## MoOF₄(ads) → MoOF₃(ads) + F(ads) on Mo(110) at an Al precoverage of 14.3 nm⁻², supercell area of 1.12 nm²
rev-vdW-DF2 results
transition-state Mo–F bond length for the bond being broken: 1.98 Å
transition-state imaginary-mode wavenumber with immobile slab atoms, sign dropped: 74 cm^-1
net Bader charge of the adsorbate at the transition state: -2.68 e
E_ZPE(TS) − E_ZPE(IS): 0.00 eV